Simulation summary

Calculations on ZrO2 in the tetragonal P42/nmc phase (clamped to the polar phase's (011) plane at +3% biaxial strain, in its own lowest orientation) with DFT-PBEsol (remark: the same calculation in r2SCAN+rVV10 missed its lab check; the tetragonal cell is distorted, and is tetragonal only on average) yield a relative energy with respect to the ferroelectric Pca2_1 film of 30.2 meV per formula unit.

Calculations on N2H4 on Ir(111) with 2.9 preadsorbed PF3 per nm² (1.03 nm² cell) with rev-vdW-DF2 yield a shortest adsorbate-to-substrate N–Ir bond distance of 2.14 Å, a d(N–H) in the adsorbate of 1.03 Å and an intramolecular N–N bond length of the adsorbed species of 1.49 Å.

Calculations on an O–Mg defect pair (O_C–Mg_Si) in 4H-SiC (4H polytype, charge -1, spin 1/2, on the hexagonal site of C and the quasi-cubic site of Si, about Cs symmetry, nucleus: C with 4 Si at 1.88 to 1.90 Å, 3.57 Å from the atom with the most spin) with DFT-HSE06 yield a ¹³C hyperfine A-tensor eigenvalue closest to zero of 14.3 MHz, a ¹³C hyperfine principal value A2 (intermediate in magnitude) of 14.4 MHz, a principal ¹³C hyperfine coupling constant of largest magnitude of 15.2 MHz and a core contribution to A_iso(¹³C) of 0.43 MHz.

With rev-vdW-DF2, we obtain for the reaction Al(CH3CH(CH2)CH3)2* + NiCl2* → Al(CH3CH(CH2)CH3)2Cl* + NiCl* on Al-terminated NiAl(100) a r(Ni···Cl) of the scissile bond in the transition structure of 3.90 Å, a d(Al–Cl) at the transition state for the incipient bond of 3.45 Å, a ν_imag of the transition state (magnitude, slab frozen) of 30 cm-1 and a ΔZPE‡ (forward) of 0.00 eV.

With ωB97M-V/SMD//B3LYP-D4, we obtain for Ge–O bond cleavage in Ge(OH)3-OGe(OH)3 (a cluster model of GeO2) by HF in aqueous solution (6 further explicit waters, etchant at 1 mol/L, associative path) (remark: this method missed its lab check) an electronic energy change from the isolated reactants to the product complex of -73.6 kJ mol⁻¹.

Calculations on H_i near the SiO2/Si(001) interface, biaxially compressed by 1.5% (1.4 Å into the amorphous SiO2 from interface 1, bonded to 1 Si at charge +1, bonded to 1 O at charge -1) with DFT-HSE06 (remark: one site in one model; one charge is only metastable; its rebonding leaves an atom further out short of a bond; the H stays a proton, with its electrons on the stack's own atoms; this method missed its lab check) yield a +1/-1 trap level above the valence band edge of amorphous SiO2 of 4.89 eV, a trap level (+1/-1) below EC of a-SiO2 of 2.59 eV, a (0/-1) charge transition level above the Si VBM of 1.07 eV, a separation of the Si conduction-band bottom from the 0/-1 charge-state transition level, E_CBM − ε of -0.13 eV, a 0/-1 trap level above the valence band edge of amorphous SiO2 of 4.69 eV and a trap level (0/-1) below EC of a-SiO2 of 2.78 eV.

With rev-vdW-DF2, we obtain for the band of the Hf-O stretch of OH bonded to Hf (mixed with the motion of the slab's own bonds; Hf-O stretch of O bonded to Hf and Si; 2 modes per cell) at the reacting site after the step O-HfI3* + H2O → O-HfI2(OH)* + HI (earlier: HfI4 binds at O-H and loses I as HI) on (101) surface of α-cristobalite SiO2 with 4.9 Q³ silanols/nm² (1.6 nm² cell) (remark: not checked against measurements; the product may have lower forms; less sure, as it couples to atoms that were held) an IR intensity per cell with the field normal to the surface of 7.2 km/mol.

With PBEsol on rescaled r2SCAN geometries, we obtain for the Ti_Ru + H_i defect complex in Ru (P63/mmc) (96-site supercell) (remark: not checked against measurements; only an order of magnitude, with no vibrational entropy) a common logarithm of the equilibrium pair formation constant at 100 °C (pairs over the product of unbound solutes, each normalised per host atom, at infinite dilution) of 3.0 and a common logarithm of the equilibrium pair formation constant at 400 °C (pairs over the product of unbound solutes, each normalised per host atom, at infinite dilution) of 2.1.

With a mean-field microkinetic model on optB88-vdW//rev-vdW-DF2 (worse than guessing on published processes), we obtain for thermal ALD of Cu on Cu(111) using Cu(hfac)(cod) followed by SiH(CH3)3 (doses: 10 Pa for 2 s then 100 Pa for 10 s, with 5 s purges, cod: 1,5-cyclooctadiene, hfac: hexafluoroacetylacetonate) (remark: this model missed its lab check; the precursor already loosens a ligand as it lands; the model has no sink for the precursor's carbon, so any that stays limits growth; no growth of Cu, with solid C favoured; that may be false, as this functional puts deposition too far uphill; not yet steady) a net GPC (Cu, 200 °C) of 0.025 atoms/nm² and a net GPC (Cu, 300 °C) of 0.00 atoms/nm².

Calculations on a vacancy–Zr defect pair (v_Ga–Zr_Ga) in monoclinic Ga2O3 (on the Ga site with 4 O neighbours at a mean 1.84 Å and the Ga site with 4 O neighbours at a mean 1.84 Å, net spin 2 μB at charge +2 and 1 μB at charge +1) with DFT-r2SCAN (remark: the same atoms are lower as another defect; one charge is never the lowest (negative U); the spin is unsure; the pair isn't bound at some charges; the host also self-traps holes; such energies were too low in their lab check) yield a vertical hole photoionization energy of the defect in charge state +2 of 2.51 eV.

With DFT-r2SCAN, we obtain for the polar Pca2₁ phase of HfO2 with 12.5 cat.% Ce ((001) film at -2% biaxial strain, one quasi-random Hf28Ce4O64 cell, single domain, axis 1 the long one and 3 along the polarization as counted from fluorite) (remark: not checked against measurements) an e33 of -0.74 C/m2, an e31 of -0.88 C/m2, an e32 of -1.31 C/m2, an e15 of 0.00 C/m2 and an e24 of 0.76 C/m2.

Calculations on an O atom (of a hydroxyl; neighbours In at 2.20 Å (which has 4 O), Zn at 2.30 Å (5 O), In at 2.37 Å (6 O); H at 0.976 Å; 0.98 Å from the defect) at interstitial H (charge -1; as a hydroxyl; nearest metals Ga at 2.7 Å, Zn at 2.7 Å, In at 2.8 Å, In at 3.0 Å and In at 3.2 Å) in a-InGaZnO (In:Ga:Zn = 10:1:1) with LAK on r2SCAN geometries (remark: such values missed their lab check; a learned potential made the glass; it may ionize in a larger cell; metals trap two of the electrons, and in HSE06 such forms are almost never as stable as charge +1; includes a lasting rearrangement of the glass) yield a ¹⁷O quadrupolar coupling constant C_Q of -6.02 MHz and an EFG asymmetry parameter η of 0.42.